At the DD-r²SCAN level, vanadium on the La site in hexagonal lanthanum sesquioxide (spin state with total moment 1 μB for defect charge +3 and 0 μB for defect charge +2) (remark: the host also self-traps holes; such values missed their lab check) shows a vertical photoionization energy for hole emission from charge state +3 of 2.24 eV. At the HISS level, Sc on Hf's site next to a vacancy of O in monoclinic HfO2 (P21/c) (on the O site with 3 Hf neighbours at a mean 2.08 Å, net spin 1 μB at charge +2 and 0 μB at charge +1) (remark: the host also self-traps holes; such values missed their lab check) shows a vertical photoionization energy for hole emission from charge state +2 of 2.35 eV.